Ta$_2$CoIrGe$_2$ (Pmc2$_1$), (100) plane strained biaxially by +2.4% / r2SCAN / maximum first-shell Ta–neighbour separation r$_{max}$: 3.482 Å / out-of-plane strain ε$_⊥$ for the (100) orientation: -2.650 %
PtTa$_2$S$_4$Se$_2$ (C2/m), under 6 GPa / r²SCAN+D3(BJ) / maximum first-shell Ta–neighbour separation r$_{max}$: 2.590 Å / change in cell volume: -9.881 %
TiTa$_3$B$_4$ (Pmm2), +2.4% [001] uniaxial strain / r2SCAN / maximum first-shell Ta–neighbour separation r$_{max}$: 2.680 Å / average transverse strain: -0.478 %
Hf$_3$Ta$_4$TiSi$_4$ (Amm2), (001) plane strained biaxially by -1% / r2SCAN / maximum first-shell Ta–neighbour separation r$_{max}$: 3.353 Å / out-of-plane strain ε$_⊥$ for the (001) orientation: 0.576 %
Ta2O5 (Pmmn), +1% uniaxial strain along [100] / PBEsol / maximum first-shell Ta–neighbour separation r$_{max}$: 2.185 Å / average transverse strain: -0.285 %
HfTa2C (Cmmm), +1% uniaxial strain along [100] / r2SCAN / maximum first-shell Ta–neighbour separation r$_{max}$: 2.139 Å / average transverse strain: -0.200 %
Ta4Te7S (Pm), +3% biaxial strain in the (001) plane / r²SCAN+D3(BJ) / maximum first-shell Ta–neighbour separation r$_{max}$: 2.847 Å / out-of-plane strain ε$_⊥$ for the (001) orientation: -1.838 %
Ta$_3$B$_4$ (Immm), (001) plane strained biaxially by -1.2% / r2SCAN / maximum first-shell Ta–neighbour separation r$_{max}$: 2.573 Å / out-of-plane strain ε$_⊥$ for the (001) orientation: 0.719 %
Ta5Ag3 (C2/m), -0.8% biaxial strain in the (010) plane / r2SCAN / maximum first-shell Ta–neighbour separation r$_{max}$: 3.423 Å / out-of-plane strain ε$_⊥$ for the (010) orientation: 0.708 %
TaNb2MoW12 (Fmmm) / r2SCAN / maximum first-shell Ta–neighbour separation r$_{max}$: 2.765 Å
Hf3TaS2Te5Se (Pm), +1.5% biaxial strain in the (010) plane / r²SCAN+D3(BJ) / maximum first-shell Ta–neighbour separation r$_{max}$: 2.852 Å / out-of-plane strain ε$_⊥$ for the (010) orientation: -0.473 %
Ta$_2$SnO$_6$ (C2/c), -2% [010] uniaxial strain / HSE06 / maximum first-shell Ta–neighbour separation r$_{max}$: 2.144 Å / average transverse strain: 0.706 %
Ti$_3$TaC$_3$ (Cmcm), (010) plane strained biaxially by -1.6% / r2SCAN / maximum first-shell Ta–neighbour separation r$_{max}$: 2.164 Å / out-of-plane strain ε$_⊥$ for the (010) orientation: 1.032 %
TaV2Rh3Ni6 (C2/m), +1.5% biaxial strain in the (100) plane / r2SCAN / maximum first-shell Ta–neighbour separation r$_{max}$: 2.647 Å / out-of-plane strain ε$_⊥$ for the (100) orientation: -1.081 %
TiTaRe$_3$ (Fmm2), under 5 GPa / r2SCAN / maximum first-shell Ta–neighbour separation r$_{max}$: 2.732 Å / change in cell volume: -1.644 %
RbTaP2O8 (C2/m), +1% uniaxial strain along [001] / HSE06 / maximum first-shell Ta–neighbour separation r$_{max}$: 1.965 Å